Computed values

| Formula | Symmetry | Method | Result |
|---|---|---|---|
| Ba2Pd3AgGa4 | P-4m2 | r2SCAN | electrons per atom (filled shells, Ba 5p) 5.9; band centre from the Fermi level (filled shells, Ba 5p) -13.43 eV; electrons per atom (filled shells, Pd 4d) 9.4; band centre from the Fermi level (filled shells, Pd 4d) -3.13 eV; electrons per atom (filled shells, Ag 4d) 9.7; band centre from the Fermi level (filled shells, Ag 4d) -5.33 eV |
| LaRuP | P213 | r2SCAN | electrons per atom (filled shells, P 3p) 3.5; band centre from the Fermi level (filled shells, P 3p) -3.90 eV |
| Sc3CoGa2 | Pnma | r2SCAN | electrons per atom (filled shells, Sc 3d) 1.8; band centre from the Fermi level (filled shells, Sc 3d) -1.53 eV; electrons per atom (filled shells, Co 3d) 7.9; band centre from the Fermi level (filled shells, Co 3d) -1.87 eV; electrons per atom (filled shells, Ga 4s) 1.3; band centre from the Fermi level (filled shells, Ga 4s) -6.49 eV |
| C16H11BrO2 | P-1 | r2SCAN+rVV10 | electrons per atom (filled shells, C 2p) 2.8; band centre from the valence band top (filled shells, C 2p) -5.10 eV; electrons per atom (filled shells, H 1s) 0.7; band centre from the valence band top (filled shells, H 1s) -5.92 eV; electrons per atom (filled shells, O 2p) 4.5; band centre from the valence band top (filled shells, O 2p) -4.55 eV |
| Sc2Ir3Si | R-3m | r2SCAN | electrons per atom (filled shells, Sc 3d) 1.8; band centre from the Fermi level (filled shells, Sc 3d) -2.58 eV; electrons per atom (filled shells, Ir 5d) 8.1; band centre from the Fermi level (filled shells, Ir 5d) -3.23 eV; electrons per atom (filled shells, Si 3p) 2.8; band centre from the Fermi level (filled shells, Si 3p) -4.83 eV |
| RbIn3Cr2O8(OH)6 | R-3m | r2SCAN | electrons per atom (filled shells, Rb 4p) 6.0; band centre from the valence band top (filled shells, Rb 4p) -7.69 eV; electrons per atom (filled shells, In 5s) 0.5; band centre from the valence band top (filled shells, In 5s) -5.28 eV; electrons per atom (filled shells, In 5p) 0.7; band centre from the valence band top (filled shells, In 5p) -3.54 eV |
| Lu6Zn23 | Fm-3m | r2SCAN | electrons per atom (filled shells, Lu 5d) 2.9; band centre from the Fermi level (filled shells, Lu 5d) -2.26 eV; electrons per atom (filled shells, Lu 4f) 14; band centre from the Fermi level (filled shells, Lu 4f) -5.14 eV; electrons per atom (filled shells, Zn 3d) 10; band centre from the Fermi level (filled shells, Zn 3d) -7.76 eV |
| Li8Hg2In | R-3m | r2SCAN | electrons per atom (filled shells, Hg 5d) 10; band centre from the Fermi level (filled shells, Hg 5d) -7.52 eV; electrons per atom (filled shells, In 5s) 1.5; band centre from the Fermi level (filled shells, In 5s) -5.25 eV; electrons per atom (filled shells, In 5p) 3.2; band centre from the Fermi level (filled shells, In 5p) -1.21 eV |
| Ba3(BH4)3(BO3) | Cmc21 | r2SCAN | electrons per atom (filled shells, O 2p) 5.2; band centre from the valence band top (filled shells, O 2p) -1.98 eV |
| Ba2MoN3 | P-1 | r2SCAN | electrons per atom (filled shells, Ba 5p) 5.9; band centre from the valence band top (filled shells, Ba 5p) -13.27 eV; electrons per atom (filled shells, Mo 4d) 4.1; band centre from the valence band top (filled shells, Mo 4d) -3.91 eV; electrons per atom (filled shells, N 2p) 4.3; band centre from the valence band top (filled shells, N 2p) -3.09 eV |
| FeNi12Zn3 | P4/mmm | r2SCAN | electrons per atom (filled shells, Fe 3d) 6.6; band centre from the Fermi level (filled shells, Fe 3d) -3.54 eV; electrons per atom (filled shells, Ni 3d) 8.9; band centre from the Fermi level (filled shells, Ni 3d) -1.99 eV; electrons per atom (filled shells, Zn 3d) 10; band centre from the Fermi level (filled shells, Zn 3d) -7.27 eV |
| LaRh2GaP | P4/nmm | r2SCAN | electrons per atom (filled shells, La 5d) 2.1; band centre from the Fermi level (filled shells, La 5d) -2.94 eV; electrons per atom (filled shells, La 4f) 0.2; band centre from the Fermi level (filled shells, La 4f) -2.08 eV; electrons per atom (filled shells, Rh 4d) 8.3; band centre from the Fermi level (filled shells, Rh 4d) -2.96 eV |
| GeSiON2 | Cm | r2SCAN | electrons per atom (filled shells, O 2p) 5.1; band centre from the valence band top (filled shells, O 2p) -3.42 eV; electrons per atom (filled shells, N 2p) 4.5; band centre from the valence band top (filled shells, N 2p) -3.24 eV |
| K2UO2(C2O4)(SO4)·3H2O | P-1 | r2SCAN+U | electrons per atom (filled shells, K 3p) 6.0; band centre from the valence band top (filled shells, K 3p) -10.77 eV; electrons per atom (filled shells, U 6d) 1.7; band centre from the valence band top (filled shells, U 6d) -4.09 eV; electrons per atom (filled shells, U 5f) 2.6; band centre from the valence band top (filled shells, U 5f) -2.29 eV |
| Sc3Pd5 | Cmmm | r2SCAN | electrons per atom (filled shells, Sc 3d) 1.7; band centre from the Fermi level (filled shells, Sc 3d) -2.92 eV; electrons per atom (filled shells, Pd 4d) 9.3; band centre from the Fermi level (filled shells, Pd 4d) -3.66 eV |
| Pb4MnSb6S14 | P21/c | r2SCAN | electrons per atom (filled shells, Pb 6s) 2.0; band centre from the valence band top (filled shells, Pb 6s) -7.34 eV; electrons per atom (filled shells, Pb 6p) 1.5; electrons per atom (filled shells, Mn 3d) 5.3; band centre from the valence band top (filled shells, Mn 3d) -2.73 eV; electrons per atom (filled shells, Sb 5s) 1.8 |
| TaNbGaC | P-6m2 | r2SCAN | electrons per atom (filled shells, Ta 5d) 3.9; band centre from the Fermi level (filled shells, Ta 5d) -3.63 eV; electrons per atom (filled shells, Nb 4d) 4.1; band centre from the Fermi level (filled shells, Nb 4d) -3.35 eV; electrons per atom (filled shells, Ga 4s) 1.1; band centre from the Fermi level (filled shells, Ga 4s) -6.71 eV |
| K2Pd(NO3)4 | P21/c | r2SCAN | electrons per atom (filled shells, K 3p) 6.0; band centre from the valence band top (filled shells, K 3p) -11.84 eV; electrons per atom (filled shells, Pd 4d) 8.6; band centre from the valence band top (filled shells, Pd 4d) -1.53 eV; electrons per atom (filled shells, N 2p) 1.8; band centre from the valence band top (filled shells, N 2p) -8.50 eV |
| Mg2MnAsO6 | P1 | r2SCAN+U | electrons per atom (filled shells, O 2p) 5.2; band centre from the valence band top (filled shells, O 2p) -3.14 eV |
| Cu2Ta3S6 | Cmc21 | r2SCAN | electrons per atom (filled shells, Cu 3d) 9.7; band centre from the Fermi level (filled shells, Cu 3d) -2.69 eV; electrons per atom (filled shells, Ta 5d) 4.0; electrons per atom (filled shells, S 3p) 4.6; band centre from the Fermi level (filled shells, S 3p) -4.47 eV |
| MgPt6Ge | P4/mmm | r2SCAN | electrons per atom (filled shells, Pt 5d) 9.0; band centre from the Fermi level (filled shells, Pt 5d) -3.43 eV; electrons per atom (filled shells, Ge 4s) 1.6; band centre from the Fermi level (filled shells, Ge 4s) -8.53 eV; electrons per atom (filled shells, Ge 4p) 2.6; band centre from the Fermi level (filled shells, Ge 4p) -5.30 eV |
| Mg8Pd2Bi | C2/m | r2SCAN | electrons per atom (filled shells, Pd 4d) 9.7; band centre from the Fermi level (filled shells, Pd 4d) -3.43 eV; electrons per atom (filled shells, Bi 6s) 1.9; band centre from the Fermi level (filled shells, Bi 6s) -11.42 eV; electrons per atom (filled shells, Bi 6p) 4.8; band centre from the Fermi level (filled shells, Bi 6p) -3.00 eV |
| Ba(H2S)(SH)2 | Pmc21 | r2SCAN+rVV10 | electrons per atom (filled shells, Ba 5p) 6.0; band centre from the valence band top (filled shells, Ba 5p) -11.24 eV; electrons per atom (filled shells, H 1s) 0.6; band centre from the valence band top (filled shells, H 1s) -4.98 eV; electrons per atom (filled shells, S 3p) 4.9; band centre from the valence band top (filled shells, S 3p) -1.76 eV |
| C13H9N4S3 | P-1 | r2SCAN+rVV10 | electrons per atom (filled shells, C 2p) 2.5; band centre from the valence band top (filled shells, C 2p) -6.41 eV; electrons per atom (filled shells, H 1s) 0.6; band centre from the valence band top (filled shells, H 1s) -7.00 eV; electrons per atom (filled shells, N 2p) 3.3; band centre from the valence band top (filled shells, N 2p) -5.34 eV |
| Li4Ni3SnO8 | C2/m | r2SCAN+U | electrons per atom (filled shells, O 2p) 5.1; band centre from the valence band top (filled shells, O 2p) -3.20 eV |
| ordered Sn0.5Ge0.25Si0.25 | I-42d | r2SCAN | electrons per atom (filled shells, Ge 4p) 2.8; band centre from the valence band top (filled shells, Ge 4p) -3.12 eV; electrons per atom (filled shells, Si 3p) 2.9; band centre from the valence band top (filled shells, Si 3p) -3.31 eV |
| Y2Au4In3 | P-3m1 | r2SCAN | electrons per atom (filled shells, Y 4d) 2.2; band centre from the Fermi level (filled shells, Y 4d) -3.04 eV; electrons per atom (filled shells, Au 5d) 9.6; band centre from the Fermi level (filled shells, Au 5d) -4.96 eV; electrons per atom (filled shells, In 5s) 1.2; band centre from the Fermi level (filled shells, In 5s) -5.87 eV |
| SrYCuTe3 | Cmcm | r2SCAN+rVV10 | electrons per atom (filled shells, Y 4d) 2.0; electrons per atom (filled shells, Cu 3d) 9.8; band centre from the valence band top (filled shells, Cu 3d) -2.23 eV; electrons per atom (filled shells, Te 5s) 1.8; band centre from the valence band top (filled shells, Te 5s) -11.09 eV; electrons per atom (filled shells, Te 5p) 4.9 |
| LaY2Rh3 | P-3m1 | r2SCAN | electrons per atom (filled shells, La 5d) 2.2; band centre from the Fermi level (filled shells, La 5d) -2.60 eV; electrons per atom (filled shells, La 4f) 0.2; band centre from the Fermi level (filled shells, La 4f) -1.99 eV; electrons per atom (filled shells, Y 4d) 1.9; band centre from the Fermi level (filled shells, Y 4d) -2.42 eV |
| YCoGa4 | Pmma | r2SCAN | electrons per atom (filled shells, Y 4d) 2.2; band centre from the Fermi level (filled shells, Y 4d) -3.07 eV; electrons per atom (filled shells, Co 3d) 8.0; band centre from the Fermi level (filled shells, Co 3d) -2.21 eV; electrons per atom (filled shells, Ga 4s) 1.0; band centre from the Fermi level (filled shells, Ga 4s) -7.10 eV |
| C20H22Ag2F12O4S4 | P-1 | r2SCAN+rVV10 | electrons per atom (filled shells, O 2p) 4.7; band centre from the valence band top (filled shells, O 2p) -3.78 eV; electrons per atom (filled shells, S 3p) 4.0; band centre from the valence band top (filled shells, S 3p) -3.09 eV; electrons per atom (filled shells, F 2p) 5.1; band centre from the valence band top (filled shells, F 2p) -6.53 eV |
| Cs2Al2O(OH)6 | Aea2 | r2SCAN | electrons per atom (filled shells, H 1s) 0.3; band centre from the valence band top (filled shells, H 1s) -5.36 eV |